Calculated properties

## (Na, F) co-substituted perovskite CaTiO3 (1 Na on Ca sites and 1 F on O sites per 8 formula units), configuration: lowest-energy found, stress: none, space group: Pm, axes: pseudocubic (a ≤ b ≤ c)
DFT-PBEsol results
remark: not checked against measurements; the perovskite cell's tilts and polarity may come from its cation order
mean bond angle at the anions that join octahedra: 153.8 degrees
largest deviation of a cell angle from 90°: 1.0 degrees

## perovskite CaTiO3 with 2 Gd substituting for Ca and 1 Ca vacancy per 8 formula units, configuration: lowest-energy found, stress: none, space group: Pm, axes: pseudocubic (a ≤ b ≤ c)
r2SCAN+rVV10 results
remark: not checked against measurements; the perovskite cell's tilts and polarity may come from its cation order
mean bond angle at the anions that join octahedra: 153.1 degrees
largest deviation of a cell angle from 90°: 1.1 degrees